| Compound | Space group | Functional | Remark | Electron effective mass m* [mₑ] |
|---|---|---|---|---|
| Ca3 N3 Ta1 | Cmcm, #63 | r²SCAN | - | 0.41 |
| Ge1 Mg4 P8 Sn3 | P1, #1 | PBEsol | doubtful | 0.89 |
| Co4 Ge1 Si3 V4 | P-43m, #215 | HSE06 | - | 0.40 |
| K2 Pb2 Se3 | C2/m, #12 | BLYP | - | 0.31 |
| Pt1 Se6 Sn1 Ti1 | Cm, #8 | r²SCAN | doubtful | 1.28 |
| H1 O1 Sc1 Se1 | P21/m, #11 | BLYP | - | 1.23 |
| As1 Ba3 H3 P2 Zn3 | R3, #146 | BLYP | - | 0.14 |
| H1 Sb1 Sr1 Zn1 | P3m1, #156 | LDA | - | 0.23 |
| As2 Cd1 P2 Sn2 Zn1 | C2, #5 | rSCAN | - | 0.04 |
| BaHfSe3 | R-3c | r²SCAN | doubtful | 0.32 |
| O2 Pd1 | P-3m1, #164 | LDA (VWN) | - | 0.73 |
| BiSb3Te4Br4 | Cm | rVV10 | - | 0.46 |
| Br6 Ge1 Rb1 Sc1 | P312, #149 | LDA | doubtful | 8.60 |
| Mg2 S4 Zr1 | C2/m, #12 | r²SCAN | doubtful | 0.78 |
| Cs1 I1 O6 Sr2 | R-3, #148 | r²SCAN | - | 0.56 |
| Ge1 Mg1 O4 Sn2 | I4mm, #107 | rVV10 | - | 0.40 |
| O2 S1 Sc2 | P-3m1, #164 | LDA | - | 0.80 |
| Cl2 I1 Na1 | P63/mmc, #194 | r²SCAN | - | 0.61 |
| La2 Lu2 S4 Se1 Te1 | C2, #5 | PBEsol | - | 0.52 |
| Ca1 Se4 Te1 Zn4 | Imm2, #44 | r²SCAN | - | 0.15 |
| Br2 Ca1 Cl1 Cs1 | Cmmm, #65 | LDA | - | 0.33 |
| Hg1 S3 Se1 Zn3 | R3m, #160 | PBEsol | - | 0.10 |
| Ca2 Li1 N1 Te1 | P4/mmm, #123 | PBEsol | doubtful: the gap is so narrow that the bands may be inverted | 0.23 |
| OsIn3 | P42/mnm | HISS | - | 0.49 |